Computed values

Formula & Space group & System & Theory & Remark & Result \\
\hline
Ba$_{3}$NF$_{3}$ & P2$_{1}$/m, monoclinic & lanthanum substituting for barium (La$_{Ba}$), 2e site (0.08, 0.25, 0.37), in equilibrium with the decomposition products of the host & r2SCAN with HSE06 band edges & further charges may be stable & formation energy with Fermi level in mid gap 0.05 eV \\
La$_{2}$CoCuAu & Cmcm, orthorhombic & - & r²SCAN & - & highest NQR line (Co) 2.40 MHz \\
Cs$_{2}$SrV$_{3}$F$_{12}$ & C2/m, monoclinic & - & r2SCAN+SOC & - & magnetic anisotropy constant 0.044 MJ/m³; magnetic anisotropy energy 0.028 meV per magnetic atom \\
B2 zirconium cobalt & - & - & BEEF-vdW & - & spin moment of Zr 0.09 μB; spin moment of Co 1.17 μB \\
AgNb$_{3}$O$_{8}$ & Ibam, orthorhombic & native oxygen interstitial (O$_{i}$), reservoirs: phases into which the host would decompose & r2SCAN with HSE06 band edges & further charges may be stable & formation energy with Fermi level at valence band top (charge +1) 1.02 eV \\
BaZn(BO$_{3}$)F & P$\bar{6}$, hexagonal & sulfur substituting for fluorine (S$_{F}$) & r2SCAN with HSE06 band edges & - & transition level above valence band (+1/-1) 2.03 eV; transition level below conduction band (+1/-1) 3.44 eV \\
Ag$_{2}$Sc$_{2}$SnS$_{6}$ & C2/m, monoclinic & - & r²SCAN & - & gap slope with pressure -343 meV/GPa; calculated gap slope with log volume 5.42 eV; hydrostatic bulk modulus 15.8 GPa \\
Cu2InAlSe3S & P1 & - & r²SCAN & - & rms displacement along one axis at 298 K (Cu) 0.133 Å; rms displacement along one axis at 298 K (In) 0.106 Å; rms displacement along one axis at 298 K (Al) 0.098 Å; rms displacement along one axis at 298 K (Se) 0.099 Å; rms displacement along one axis at 298 K (S) 0.099 Å \\